vdW-DF2 run on SrAl2As2 [P63/mmc], (11-20) surface, 8.0 Å film finished: ionization potential = 3.81 eV
HSEsol run on NiAs-type barium oxide [P63/mmc], (11-20) facet, 7.5 Å thick film finished: ionization potential = 2.56 eV; vs observed: BaO (Fm-3m): ionisation energy 5 eV (photoemission threshold)
HSEsol run on orthorhombic MoSeTe [Pnnm], sheet, 3 monolayers finished: ionization potential = 5.32 eV
TASK run on tetragonal Rb2MgCl2Br2 [I4/mmm], (1 0 0) facet, 10.0 Å thick film finished: ionization potential = 6.05 eV
HSEsol+SOC run on orthorhombic lead dioxide (PbO2) [Pnma], (1 0 0) facet, 16.3 Å thick film finished: ionization potential = 7.88 eV
TASK run on orthorhombic HfSnS3Se [Imm2], (1 1 0) facet, 15.6 Å thick film finished: ionization potential = 6.30 eV
hybrid DFT (HSE06) run on Ti3Te4, (110) film, ~7 Å thick, outermost Te replaced by S (remark: doubtful) finished: ionization potential = 4.91 eV
DFT-LDA run on NaLiTe [Pnma], (010) surface, 6.8 Å film finished: ionization potential = 4.94 eV
hybrid DFT (HSE06) run on orthorhombic In4GaN5 [Imm2], (1 0 0) facet, 6.9 Å thick film finished: ionization potential = 5.81 eV
r2SCAN+rVV10 run on MnGeCl4 [C2/m], sheet, 1 layer finished: ionization potential = 6.94 eV
vdW-DF3-opt2 run on monoclinic Ga2AlAs3 [C2], (1 0 0) facet, 18.0 Å thick film finished: ionization potential = 5.18 eV
DFT (PBEsol) run on Sr2CeO4 [Pbam], (010) surface, 15.4 Å film finished: ionization potential = 4.17 eV
PBEsol+D3(BJ) run on orthorhombic AlSiP3 [Pnma], (1 0 0) facet, 8.8 Å thick film (remark: doubtful: the cells may differ in a second way, such as a distortion that only some of them made, so their differences needn't come from the stated change) finished: ionization potential = 4.85 eV
DFT-LDA run on rhombohedral HfZr2S3Se3 [R3], sheet, 1-layer (remark: doubtful) finished: ionization potential = 6.11 eV
PBEsol+D3(BJ) run on rhombohedral Sr2AsCl [R-3m], (11-20) facet, 11.1 Å thick film finished: ionization potential = 3.47 eV
HISS run on CdI2-type VBr2 [P-3m1], sheet, 1 layer (remark: not the ground state) finished: ionization potential = 7.32 eV